Calculated properties

V_O–F pair near the monoclinic HfO2(001)/amorphous SiO2 heterointerface, 2.0 Å into the a-SiO2 from interface 1 / DFT-HSE06 (remark: one site in one model; not checked against measurements) / binding energy (positive if bound) relative to interstitial F 4.7 Å into the amorphous SiO2 (Fermi level at the VBM of monoclinic HfO2) 3.33 eV / binding energy (positive if bound) relative to interstitial F 4.7 Å into the amorphous SiO2 (Fermi level at mid-gap of monoclinic HfO2) 3.33 eV